Simulation summary

[PBEsol] Y-doped polar orthorhombic Hf0.5Zr0.5O2 (Pca2₁) with Y on 6.25% of cation sites and charge-compensating vacancies on 1.56% of O sites, (001) film, -2% biaxial strain, one Hf15Zr15Y2O63 SQS (remark: not checked against measurements): mean static relative permittivity at constant strain = 22.8, out-of-plane static dielectric constant at fixed strain = 25.1, mean electronic dielectric constant = 5.25, static dielectric constant for E ∥ a (long axis), clamped cell = 19.7, ε_b at fixed strain (static) = 23.6, low-frequency dielectric constant along [001], the polar axis, at constant strain = 25.1